1. Mo4Sn3PbO16 (R3): DFT-LDA (remark: doubtful: it includes the strain energy of another functional's geometry) formation energy referenced to the P213 phases of MoSnO4 and MoPbO4 -0.761 meV/atom